DFT results

compound	symmetry	method	G-modulus [GPa]	Young's modulus E [GPa]
hexagonal SrTa₄O₁₁	P6₃22, hexagonal	r2SCAN+rVV10	45	126
rhombohedral SmOF	R3̄m, rhombohedral	DFT (r2SCAN)	66	172
tetragonal La₄Zn₃Bi₈	I4̄2m, tetragonal	DFT (r2SCAN)	28	71
Sc6Co2H	P21/c	DFT (r2SCAN)	26	70
huntite-type CeFe₃(BO₃)₄	-	r2SCAN+U	57	154
rhombohedral LiCa₃RuO₆	R3̄c, rhombohedral	DFT (r2SCAN)	64	161
Ho3Rh2In4	P-6	r2SCAN+rVV10	37	98
tetragonal Ni₆SiAs	P4/mmm, tetragonal	DFT (r2SCAN)	95	250